DFT results

NbN (niobium nitride) (Fm-3m, No. 225), compression ∥ [100], all other σ_ij = 0 by DFT (r2SCAN) (remark: in r2SCAN the structure is unstable, or nearly so, even before it's strained) -> strain energy (at 12% compressive strain) 500.3 meV/atom, strain energy (at 14% compressive strain) 738.9 meV/atom, strain energy (at 16% compressive strain) 1049.5 meV/atom, strain energy (at 18% compressive strain) 1440.3 meV/atom, strain energy (at 20% compressive strain) 1931.2 meV/atom, strain energy (at 22% compressive strain) 2529.9 meV/atom
HfB2 (hafnium boride) (P6/mmm, No. 191), structure type AlB2, shear plane (0001), shear direction [2-1-10], other σ_ij = 0 by DFT (r2SCAN) -> strain energy (at 1.4% shear strain) 1.6 meV/atom, strain energy (at 3.5% shear strain) 10.3 meV/atom, strain energy (at 7% shear strain) 40.5 meV/atom, strain energy (at 10.5% shear strain) 88.9 meV/atom, strain energy (at 14% shear strain) 153.3 meV/atom, strain energy (at 17.5% shear strain) 230.5 meV/atom